Calculations on Bi2YS4Cl (space group C2/m) (at 1.5 GPa) with M06-HF yield a computed band gap of 6.87 eV. With optB86b-vdW, we obtain for AsSb2S4 (space group R-3m) a computed band gap of 0.00 eV. With HSE, we obtain for Zn4S2SeTe (space group Aem2) a computed band gap of 1.96 eV. With HSE06@PBE, we obtain for HfWO5 (space group Pm) (biaxially strained by +2% in the (001) plane) a computed band gap of 3.22 eV. Calculations on Kr (krypton) (space group Fm-3m) (under 1.5 GPa) with HSE06+D3 yield a computed band gap of 8.80 eV. Experiment gives Kr (solid, Fm-3m) at ambient pressure a band gap of 11.6 eV (single crystal). Calculations on Cd2Al2Te4Se (space group P-3m1) with PBEsol+D3(BJ) yield a computed band gap of 0.19 eV. Calculations on MgBePbSiAs4 (space group C2) with SOGGA11-X yield a computed band gap of 2.35 eV. Calculations on RhAgPtAl5 (space group P3m1) with r²SCAN yield a computed band gap of 0.00 eV. Calculations on Mg3Zn3S4Se2 (space group P3m1) with HSE yield a computed band gap of 3.08 eV. Calculations on delafossite copper aluminum oxide (space group R-3m) with DD-PBE0 yield a computed band gap of 3.53 eV. With HSE, we obtain for Zr3Ir2RhIn3 (space group P-62m) a computed band gap of 0.00 eV. With HSE06+D3(BJ), we obtain for P2S7 (space group P-1) a computed band gap of 2.79 eV. Calculations on ZnH12TeO9 (space group R3) with TASK yield a computed band gap of 5.50 eV. Calculations on CuV2O6 (space group P-1) with HSE yield a computed band gap of 3.51 eV. With HISS, we obtain for Ni2PtAl3 (space group Cmmm) (on the lattice of Ru2PtAl3) a computed band gap of 0.00 eV. With HSE, we obtain for In6AsP5 (space group P31m) (+3% shear deformation between [11-20] and [1-100]) a computed band gap of 1.19 eV.